{"compound": "SiO2", "space_group": "Ibam", "system": "Se substituting for O (site 1 of 2), 1 in 36", "method": "HSE06", "unit-cell edge length a [Å]": 5.175, "b-axis lattice constant [Å]": 10.93, "unit cell dimension c [Å]": 8.911, "⟨d⟩ from the doped site to its 2 NNs [Å]": 2.212, "change in cell volume per atom [%]": 2.916}